Calculated properties

IrTa (Cmcm) by GGA-PBE => calculated density 18.62 g/cc, energy above the convex hull of competing phases 16 meV/atom, cohesive energy of the solid 8.32 eV/atom, D(EF) 0.58 per eV per atom
BLiO3Zn (C2221) by r²SCAN => calculated density 4.20 g/cc, cohesive energy of the solid 5.16 eV/atom